DFT results

Q: What does the study of adsorption in HSE06 (starting from r2SCAN's structures) give for a (001) slab of strontium metasilicate (SrSiO3) (P-1)?
A: The adsorption energy of OH by HSE06 is 2.29 eV.

Task: estimate the the study of adsorption in HSE06 (starting from r2SCAN's structures) result for a (01-12) slab of delafossite copper gallium oxide (R-3m).
Answer: adsorption energy of OH by HSE06 1.11 eV

Q: What does the study of adsorption in HSE06 (starting from r2SCAN's structures) give for a (0001) slab of ZnSn(BO3)2 (R-3) (remark: at this coverage)?
A: The adsorption energy of OH by HSE06 is 2.30 eV.

Q: What does the study of adsorption in HSE06 (starting from r2SCAN's structures) give for a (110) slab of SrLaFeO4 (I4mm)?
A: The adsorption energy of OH by HSE06 is 0.25 eV.

Task: estimate the the study of adsorption in HSE06 (starting from r2SCAN's structures) result for a (151) slab of Ca2Pt8P (Amm2) (remark: on one of two sides that nearly tie).
Answer: adsorption energy of OH by HSE06 -0.32 eV

Q: What does the study of adsorption in HSE06 (starting from r2SCAN's structures) give for the (001) surface of Li2W2O7 (P-1)?
A: The adsorption energy of OH by HSE06 is 2.57 eV.

Task: estimate the the study of adsorption in HSE06 (starting from r2SCAN's structures) result for a (311) slab of murdochite-type Ni6MnO8 (Fm-3m).
Answer: adsorption energy of OH by HSE06 -0.32 eV

Task: estimate the the study of adsorption in HSE06 (starting from r2SCAN's structures) result for a (130) slab of NdMg5Ni (Cmcm).
Answer: adsorption energy of OH by HSE06 -1.82 eV, adsorption energy of Cl by HSE06 -2.30 eV and adsorption energy of Cl less that of OH by HSE06 -0.476 eV

Q: What does the study of adsorption in HSE06 (starting from r2SCAN+rVV10's structures) give for the (110) surface of Al2GeS (I-42d) (slab: large)?
A: The adsorption energy of OH by HSE06 is -1.13 eV, the adsorption energy of H2O by HSE06 is -1.26 eV and the adsorption energy of OH less that of H2O by HSE06 is 0.13 eV.

Task: estimate the the study of adsorption in HSE06 (starting from r2SCAN's structures) result for the (101) surface of La3NbO7 (Cmcm).
Answer: adsorption energy of OH by HSE06 1.11 eV

Q: What does the study of adsorption in HSE06 (starting from r2SCAN's structures) give for a (010) slab of La2Ni2Cd (Cmmm)?
A: The adsorption energy of OH by HSE06 is -1.62 eV, the adsorption energy of Cl by HSE06 is -2.60 eV and the adsorption energy of Cl less that of OH by HSE06 is -0.979 eV.

Q: What does the study of adsorption in HSE06 (starting from r2SCAN's structures) give for a (110) slab of zircon-type lutetium orthovanadate?
A: The adsorption energy of OH by HSE06 is 2.09 eV.